Calculated properties

| Crystal | Symmetry | Theory | Average Bader volume of Zr [Å^3] | Average Bader volume of Pd [Å^3] | Average Bader volume of O [Å^3] |
|---|---|---|---|---|---|
| Zr4Pd2O | Fd-3m | r2SCAN meta-GGA | 15.4 | 24.8 | 11.0 |